Calculated properties

Cs2Mn4Se5 [I4/m] by r2SCAN+rVV10 => elastic shear modulus 14 GPa, Young's modulus E 35 GPa
hexagonal B6ErHoW [P6mm, no. 183] by r2SCAN+rVV10 => elastic shear modulus 208 GPa, Young's modulus E 477 GPa
orthorhombic GaHf3N [Cmcm, no. 63] by r2SCAN => elastic shear modulus 104 GPa, Young's modulus E 260 GPa
monoclinic GaGePt2 [P2_1/m, no. 11] by r2SCAN => elastic shear modulus 62 GPa, Young's modulus E 165 GPa
orthorhombic K3NbS3Te [Pnma, no. 62] by r2SCAN+rVV10 => elastic shear modulus 8 GPa, Young's modulus E 20 GPa
Ga2S3 [Iba2] by r2SCAN => elastic shear modulus 21 GPa, Young's modulus E 50 GPa
monoclinic As4Cd [P2_1/c, no. 14] by r2SCAN => elastic shear modulus 21 GPa, Young's modulus E 55 GPa
triclinic Ga3InS5 [P1, no. 1] by r2SCAN+rVV10 => elastic shear modulus 18 GPa, Young's modulus E 44 GPa
monoclinic NiP2S6Zn [P2_1, no. 4] by r2SCAN+rVV10 => elastic shear modulus 23 GPa, Young's modulus E 57 GPa
tetragonal AlGeSbTeTi2 [P-4m2, no. 115] by r2SCAN => elastic shear modulus 61 GPa, Young's modulus E 149 GPa
rhombohedral Hf12N7Zr [R-3, no. 148] by r2SCAN => elastic shear modulus 74 GPa, Young's modulus E 195 GPa
rhombohedral AsSSc2 [R-3m, no. 166] by r2SCAN => elastic shear modulus 66 GPa, Young's modulus E 161 GPa
rhombohedral Cs4Ge4O15Ta2 [R-3m, no. 166] by r2SCAN => elastic shear modulus 29 GPa, Young's modulus E 77 GPa
rhombohedral C4Ti3V [R-3m, no. 166] by r2SCAN => elastic shear modulus 208 GPa, Young's modulus E 499 GPa
monoclinic Br2Cl4K2PbSn [P2_1/c, no. 14] by r2SCAN+rVV10 => elastic shear modulus 8 GPa, Young's modulus E 22 GPa
tetragonal B2CNi2Sr [I4/mmm, no. 139] by r2SCAN => elastic shear modulus 72 GPa, Young's modulus E 187 GPa
NaCuS2 [C2/m] by r2SCAN => elastic shear modulus 13 GPa, Young's modulus E 35 GPa
full-Heusler Fe2GeTi by r2SCAN => elastic shear modulus 149 GPa, Young's modulus E 369 GPa
tetragonal K8NO23OsTa7 [P4mm, no. 99] by r2SCAN => elastic shear modulus 114 GPa, Young's modulus E 282 GPa
tetragonal Ba3Ir2O7 [I4/mmm, no. 139] by r2SCAN => elastic shear modulus 61 GPa, Young's modulus E 161 GPa
triclinic Al8O48RhY23 [P1, no. 1] by r2SCAN => elastic shear modulus 69 GPa, Young's modulus E 177 GPa
triclinic AlAsMgS4Zn3 [P1, no. 1] by r2SCAN => elastic shear modulus 32 GPa, Young's modulus E 84 GPa
tetragonal Ag5Ga6O12 [I-4, no. 82] by r2SCAN => elastic shear modulus 18 GPa, Young's modulus E 50 GPa
orthorhombic CuPt2Rh [Cmmm, no. 65] by r2SCAN => elastic shear modulus 106 GPa, Young's modulus E 279 GPa
filled skutterudite Co4Sb12Sn by r2SCAN => elastic shear modulus 53 GPa, Young's modulus E 134 GPa
monoclinic As2O7W [C2, no. 5] by r2SCAN+U => elastic shear modulus 18 GPa, Young's modulus E 44 GPa
orthorhombic Ba2Ga12La5Sr [Pmm2, no. 25] by r2SCAN+rVV10 => elastic shear modulus 32 GPa, Young's modulus E 76 GPa
triclinic O24PoW7 [P-1, no. 2] by r2SCAN+U => elastic shear modulus 56 GPa, Young's modulus E 126 GPa
SrMo4Re2Se8 [P-1] by r2SCAN => elastic shear modulus 38 GPa, Young's modulus E 95 GPa
cubic CuHfNi4 [F-43m, no. 216] by r2SCAN => elastic shear modulus 94 GPa, Young's modulus E 245 GPa
orthorhombic Ag11BeMg4 [Amm2, no. 38] by r2SCAN => elastic shear modulus 29 GPa, Young's modulus E 79 GPa
Hf3AuGa [Pmn21] by r2SCAN => elastic shear modulus 61 GPa, Young's modulus E 159 GPa